{"compound": "Ag1 Pt1 Zn6", "space_group": "P-6m2", "method": "PET-OMAD-S (machine-learned potential)", "E_f [eV per atom]": -0.23}
{"compound": "ordered Cs2AgTa0.5Nb0.5Se4", "space_group": "F222", "method": "N12", "E_f [eV per atom]": -0.90}
{"compound": "Ge1 O1 P2 Ti1", "space_group": "Cc", "method": "LAK", "E_f [eV per atom]": -0.82}
{"compound": "BaZnAg2Ga", "space_group": "I4mm", "method": "r2SCAN+D3(BJ)", "E_f [eV per atom]": -0.24}
{"compound": "Ag2 Cu1", "space_group": "P4/mmm", "method": "r2SCAN-L", "remark": "doubtful: it includes the strain energy of another functional's geometry", "E_f [eV per atom]": 0.08}
{"compound": "Cl3 Si1", "space_group": "R-3", "method": "PET-OMAD-S+D3(BJ) (machine-learned potential)", "E_f [eV per atom]": -1.24}
{"compound": "Cu1 In1 Ni2", "space_group": "P4/mmm", "method": "HSE06", "remark": "doubtful: it includes the strain energy of another functional's geometry", "E_f [eV per atom]": -0.08}
{"compound": "Cd1 Ga1 Sn2", "space_group": "P4/mmm", "method": "r2SCAN", "E_f [eV per atom]": 0.19}
{"compound": "Ca1 Mo2 O4", "space_group": "I4_1/amd", "method": "LAK", "remark": "doubtful: it includes the strain energy of another functional's geometry", "E_f [eV per atom]": -2.34}
{"compound": "Au2 Hg1 S1 Se3 Si1", "space_group": "Cm", "method": "HSE06", "E_f [eV per atom]": -0.24}
{"compound": "KTlI2", "space_group": "R3m", "method": "PBEsol", "E_f [eV per atom]": -1.16}
{"compound": "ordered Sn0.3Ge0.7", "space_group": "R3m", "method": "MS-PBEl", "remark": "doubtful: it includes the strain energy of another functional's geometry", "E_f [eV per atom]": 0.08}